amorphous SiO2 film surface with an areal OH density of 4.1/nm², tris(dimethylamino)(methyl)silane adsorbed, supercell area of 1.45 nm²; r2SCAN+rVV10 (remark: not checked against measurements; one patch of a glass that a learned potential made; the slab has a lower form); adsorption energy for molecular (undissociated) adsorption, negative if favourable: -1.27 eV
amorphous MoO3 slab with a surface OH density of 4.1 per nm², modeling the native oxide on molybdenum, HfCl4 adsorbed on a full inhibitor layer of acetic acid (bound by AcOH + OH* → C2H3O2* + H2O; 4.1 per nm²), supercell area of 1.46 nm²; r2SCAN+rVV10 (remark: not checked against measurements; a structure isn't fully relaxed; includes a rearrangement of the surface; one patch of a glass that a learned potential made; the reference layer relaxed to a lower form); adsorption energy for molecular (undissociated) adsorption, negative if favourable: -1.41 eV
amorphous HfO2 film surface with an areal OH density of 6.7/nm², HfCl4 adsorbed on a full inhibitor layer of HCOOH (bound by HCOOH + OH* → CHO2* + H2O; 6.7 per nm²), less one molecule per cell,, supercell area of 1.19 nm²; ωB97M-V//r2SCAN+rVV10 (remark: not checked against measurements; one patch of a glass that a learned potential made); adsorption energy for molecular (undissociated) adsorption, negative if favourable: -1.38 eV
clean Cu(111), trimethylaluminium adsorbed on a full inhibitor layer of butanethiol (bound by BuSH → C4H9S* + ½ H2; 6.1 per nm²), supercell area of 1.48 nm²; r2SCAN+rVV10 (remark: not checked against measurements); adsorption energy for molecular (undissociated) adsorption, negative if favourable: -0.31 eV
amorphous Al2O3 film surface with an areal OH density of 7.2/nm², Mo(CO)6 adsorbed on a full inhibitor layer of hexafluoroacetylacetone (enol) (bound by Hhfac + OH* → C5HO2F6* + H2O; 2.7 per nm²), supercell area of 1.11 nm²; r2SCAN+rVV10 (remark: not checked against measurements; one patch of a glass that a learned potential made; the slab has a lower form); adsorption energy for molecular (undissociated) adsorption, negative if favourable: -0.55 eV
amorphous WO3 with 4.1 OH per nm² (a model of tungsten's native oxide), bis(cyclopentadienyl)dihydridomolybdenum adsorbed, 1.46 nm² cell; optB88-vdW//r2SCAN+rVV10 (remark: not checked against measurements; one patch of a glass that a learned potential made); adsorption energy for molecular (undissociated) adsorption, negative if favourable: -1.48 eV
(0001) surface of wurtzite CoO bearing 5.7 bridging OH groups per square nanometre, representing cobalt native oxide, H2O adsorbed on a full inhibitor layer of acetic acid (bound by AcOH + OH* → C2H3O2* + H2O; 5.7 per nm²), supercell area of 1.40 nm²; rev-vdW-DF2//r2SCAN+rVV10 (remark: r2SCAN+rVV10 missed its lab check on layers' densities and losses; this method nearly closes the oxide's gap); adsorption energy for molecular (undissociated) adsorption, negative if favourable: -0.56 eV
clean Co(0001), H2 adsorbed on a full inhibitor layer of bis(dimethylamino)dimethylsilane (bound by SiMe2(NMe2)2 → SiC6H17N2* + ½ H2; 0.7 per nm²), supercell area of 1.47 nm²; optB88-vdW//r2SCAN+rVV10 (remark: r2SCAN+rVV10 missed its lab check on layers' densities and losses; includes a rearrangement of the surface); adsorption energy for molecular (undissociated) adsorption, negative if favourable: -0.06 eV
β-Si3N4(0001) with 6.0 OH/nm² and 6.0 NH/nm², tricarbonyl(1,3-cyclohexadiene)ruthenium adsorbed, supercell area of 1.50 nm²; HSE06-D3(BJ)//r2SCAN+rVV10 (remark: not checked against measurements; the slab has a lower form); adsorption energy for molecular (undissociated) adsorption, negative if favourable: -0.68 eV
hydroxylated monoclinic ZrO2(-111), with 4.5 bridging OH per nm², Hf(NO3)4 adsorbed, 1.33 nm² cell; HSE06-D3(BJ)//r2SCAN+rVV10 (remark: not checked against measurements; includes a rearrangement of the surface; the adsorbed molecule has a nearly broken bond); adsorption energy for molecular (undissociated) adsorption, negative if favourable: -3.84 eV
bare Mo(110), MoO2Cl2 adsorbed on a full inhibitor layer of HCOOH (bound by HCOOH → CHO2* + ½ H2; 7.2 per nm²), less one molecule per cell,, 1.54 nm² cell; r2SCAN+rVV10 (remark: not checked against measurements); adsorption energy for molecular (undissociated) adsorption, negative if favourable: -2.23 eV
Cu2O(100) with bridging OH at an areal density of 5.6/nm², standing in for copper's native oxide, acetylacetone (enol) adsorbed, supercell area of 1.43 nm²; HSE06-D3(BJ)//r2SCAN+rVV10 (remark: not checked against measurements); adsorption energy for molecular (undissociated) adsorption, negative if favourable: -0.91 eV
clean W(110), (cyclopentadienyl)tris(dimethylamido)hafnium adsorbed on a full inhibitor layer of N,N-dimethylaniline (bound by PhNMe2 → C8H10N* + ½ H2; 2.0 per nm²), less one molecule per cell,, supercell area of 1.48 nm²; optB88-vdW//r2SCAN+rVV10 (remark: not checked against measurements); adsorption energy for molecular (undissociated) adsorption, negative if favourable: -1.76 eV
clean Ru(0001), (cyclopentadienyl)tris(dimethylamido)hafnium adsorbed on a full inhibitor layer of methanethiol (bound by MeSH → CH3S* + ½ H2; 6.3 per nm²), supercell area of 1.57 nm²; r2SCAN+rVV10 (remark: not checked against measurements); adsorption energy for molecular (undissociated) adsorption, negative if favourable: -0.70 eV
amorphous Ta2O5 film surface with an areal OH density of 4.7/nm², MoO2Cl2 adsorbed on a full inhibitor layer of aniline (bound by aniline + OH* → C6H6N* + H2O; 3.9 per nm²), less one molecule per cell,, supercell area of 1.27 nm²; optB88-vdW//r2SCAN+rVV10 (remark: not checked against measurements; one patch of a glass that a learned potential made; the slab has a lower form); adsorption energy for molecular (undissociated) adsorption, negative if favourable: -0.70 eV
hydroxylated (0001) face of hexagonal wurtzite ZnO with OH in bridging positions at 5.6 groups per nm², RuO4 adsorbed, supercell area of 1.08 nm²; optB88-vdW//r2SCAN+rVV10 (remark: not checked against measurements; includes a rearrangement of the surface; the polar slab has an unscreened field); adsorption energy for molecular (undissociated) adsorption, negative if favourable: -1.06 eV
clean TiN(100), MoCl5 adsorbed on a full inhibitor layer of methanethiol (bound by MeSH → CH3S* + ½ H2; 6.2 per nm²), less one molecule per cell,, supercell area of 1.78 nm²; optB88-vdW//r2SCAN+rVV10 (remark: not checked against measurements; it binds more strongly between the inhibitors; its electronic state is in doubt; the adsorbed precursor is ionized, so this holds only at about one per cell); adsorption energy for molecular (undissociated) adsorption, negative if favourable: -1.36 eV